formula & case & functional & remark & result \\
\hline
bare C54-TiSi2(001) & surface Ti atom (bonded to 8 Si, and to Cl and Ta of the adsorbate; level with the adsorbate-free surface's top heavy atom; one of 2 alike) beside reacted TaCl5 (split into Cl4Ta (on Si and Ti) and Cl (on Ti)), coverage 0.64 per nm² & PBEsol ΔSCF on r2SCAN+rVV10 geometries & its lab check passed, but had no case like this; the thin slab distorts; the surface is metastable, as it has a lower form; its calibration, in a metal, may not carry over; other products may be lower & core-level Ti 2p3/2 binding energy (from the Fermi level, calibrated to one measured line) 453.96 eV \\
bare TiN(100) surface & surface Ti atom (bonded to 5 N, and to C of the adsorbate; level with the adsorbate-free surface's top heavy atom; one of 2 alike) beside intact adsorbed hexafluorobutadiene, θ = 0.86 nm⁻² & r2SCAN ΔSCF on r2SCAN+rVV10 geometries & its lab check passed, but had no case like this; partly dissociated, with a bond stretched by over 18%; its calibration, in a metal, may not carry over; at best metastable, as a reacted form is lower & core-level Ti 2p3/2 binding energy (from the Fermi level, calibrated to one measured line) 454.92 eV \\
rutile TiO2 (110) surface after fluorination (5.2 × 10¹⁴ terminal and 5.2 × 10¹⁴ bridging F atoms/cm²) & - & r2SCAN ΔSCF on r2SCAN+rVV10 geometries & its lab check passed, but had no case like this; one of several forms of this termination; the surface is metastable, as it has a lower form; its calibration, in a metal, may not carry over & core-level Ti 2p3/2 binding energy (interior line, about 5 Å deep, from the vacuum level, calibrated to one measured line) 465.08 eV \\
TiN(001)/a-HfO2/TiN(001) stack with 5.2 extra O atoms per nm² & Ti atom (bonded to 2 O at 1.74 to 1.86 Å and 2 N at 1.96 to 2.00 Å; 1.6 Å from the defect's centre; 1.0 Å outside the electrode's outer plane) at a Ti vacancy (in the electrode's outer plane) in a stack & LAK ΔSCF on r2SCAN geometries & atoms' shifts narrowly missed their lab check; one small model of the interface; the stack has a lower, rebuilt form; atoms move off their sites & core-level Ti 2p3/2 binding energy (from the Fermi level, calibrated to one measured line) 456.23 eV; core-level Ti 2p binding-energy shift (relative to the mean line inside the electrode without the defect) 1.30 eV \\